DFT results

With GGA-PBEsol, we obtain for a Ge_Ga center in GaScCa in P4/nmm, no. 129 (1 out of 8) a substitutional energy of -0.8 eV.
Calculations on a Ga_Zn center (site 3 of 4) in Zn4BeTe5 in R3m, no. 160 (1 out of 16) with r²SCAN yield a substitutional energy of 1.4 eV.
Calculations on a Cl_Br center in CaHSBr in P6_3mc, no. 186 (1 out of 18) with SevenNet-0 (machine-learned potential) yield a substitutional energy of -0.3 eV.
With PET-OMat-S (machine-learned potential), we obtain for a Lu_Y center in Ga2ScY2 in P4/mbm, no. 127 (1 out of 12) a substitutional energy of 0.1 eV.
Calculations on Sn substituting for Cu (site 2 of 2) in Cu3AsS4 in Pmn21 (1 in 12) with r²SCAN (remark: doubtful: it includes the strain energy of another functional's geometry) yield a substitutional energy of 1.3 eV.
With MACE-MPA-0+D3(BJ) (machine-learned potential), we obtain for a Si_Ga center (site 1 of 3) in Ga3In3P5As in Pm, no. 6 (1 out of 6) a substitutional energy of 1.0 eV.
With r2SCAN+D3(BJ), we obtain for a Ge_O center (site 3 of 8) in Nb8Cu2O21 in C2/m, no. 12 (1 out of 21) a substitutional energy of 8.3 eV.
Calculations on a Pt_Pd center in NiPdMgO4 in Imma, no. 74 (1 out of 4) with BLYP (remark: doubtful: it includes the strain energy of another functional's geometry) yield a substitutional energy of -0.4 eV.
With r²SCAN, we obtain for a Sb_Sn center (site 1 of 4) in SnGe in R3m, no. 160 (1 out of 16) a substitutional energy of 0.6 eV.
With rev-vdW-DF2, we obtain for a Bi_Sb center in BaSbAs2 in C2/m, no. 12 (1 out of 8) (remark: doubtful: it includes the strain energy of another functional's geometry) a substitutional energy of 0.2 eV.
Calculations on a Ca_Sr center (next to 12 Rh and 6 Zn) in Zn5Rh5Sr2 in Pmmm, no. 47 (1 out of 4) with SevenNet-l3i5 (machine-learned potential) yield a substitutional energy of -0.1 eV.
With HSE, we obtain for a Bi_Te center in TeO2 in C2/c, no. 15 (1 out of 8) (remark: doubtful: it includes the strain energy of another functional's geometry) a substitutional energy of 1.4 eV.
Calculations on a Sn_In center in InPt6Cr in P4/mmm, no. 123 (1 out of 4) with r2SCAN+rVV10 (remark: doubtful: it includes the strain energy of another functional's geometry) yield a substitutional energy of 0.2 eV.
With MACE-MPA-0 (machine-learned potential), we obtain for a Sn_In center in InAsO4 in Cmcm, no. 63 (1 out of 8) a substitutional energy of 0.1 eV.
With GGA-PBEsol, we obtain for a Mn_Ni center in Al4NiRu3 in I4/mmm, no. 139 (1 out of 4) a substitutional energy of 1.0 eV.
With LDA, we obtain for a Sb_Hf center in rocksalt HfC in Fm-3m, no. 225 (1 out of 16) (remark: doubtful: it includes the strain energy of another functional's geometry) a substitutional energy of 6.7 eV.
With r²SCAN, we obtain for a Co_Pt center (next to 3 Al and 6 Hf) in AlPtHf in P-62m, no. 189 (1 out of 9) (remark: doubtful: it includes the strain energy of another functional's geometry) a substitutional energy of 1.7 eV.
Calculations on a Ca_Mg center (next to 3 Ag, 4 Au, 6 Mg and 1 Rh) in AgAu2RhMg4 in R-3m, no. 166 (1 out of 16) with HSE yield a substitutional energy of 0.6 eV.
Calculations on a Zr_Ca center in RhCaGe3 in I4mm, no. 107 (1 out of 5) with HSE yield a substitutional energy of 0.6 eV.
Calculations on a Ga_Mg center (site 1 of 4) in AlIn2Mg9 in P4/mmm, no. 123 (1 out of 36) with r2SCAN+SOC (remark: doubtful: it includes the strain energy of another functional's geometry) yield a substitutional energy of -0.1 eV.
Calculations on a vanadium-on-niobium substitution in L12 Ru3Nb in Pm-3m, no. 221 (1 out of 8) with PET-MAD-S 1.6 (machine-learned potential) yield a substitutional energy of 0.4 eV.
With r²SCAN, we obtain for Hf substituting for Sc (14-fold site) in Sc4PtPd2Zn in R-3m (1 in 16) a substitutional energy of 0.6 eV.
With r²SCAN, we obtain for a Ga_Nb center in CuAu-type IrNb (1 out of 16) a substitutional energy of 0.3 eV.
Calculations on a Te_Sb center in Ga4N2AsSb in P-4m2, no. 115 (1 out of 4) with r²SCAN (remark: doubtful) yield a substitutional energy of -0.2 eV.